First-principles data

Within r2SCAN+U, CrAlMgO4 spinel (001) [Imma] (terminated by a half layer of Al2O4, with Mg beneath) is found to have an occupied surface-state energy referenced to the valence band top of 0.30 eV, an energy separation of unfilled surface states below the conduction-band bottom of 0.98 eV and an average surface stress (f_xx + f_yy)/2 (positive in tension) of 0.6 N/m.